DFT results

We ran r2SCAN+SOC on Bi substituting for Ti in Ti2ZnN (P63/mmc) (6.25% Bi) and found that its electronic density of states near the Fermi level (within about 0.4 eV) is 0.449 states/eV per atom.
We ran DFT-LDA on CuAu (No. 164) (remark: doubtful) and found that its electronic density of states near the Fermi level (within about 0.4 eV) is 0.308 states/eV per atom.
When tantalum-site vanadium (site 2 of 2) in MoWTa2N4 (No. 10) (1 in 8) is calculated with r2SCAN meta-GGA, the electronic density of states near the Fermi level (within about 0.4 eV) is 0.400 states/eV per atom.
When cobalt-site manganese (MnCo) (next to 5 Co and 8 Fe) in NiPdCo4Fe6 (No. 99) (25% Mn) is calculated with WC, the electronic density of states near the Fermi level (within about 0.4 eV) is 1.002 states/eV per atom, the degree of spin polarisation around E_F is -38.46 %, the net spin magnetic moment per cell is 22.78 μB and the largest on-site spin moment is 2.854 μB.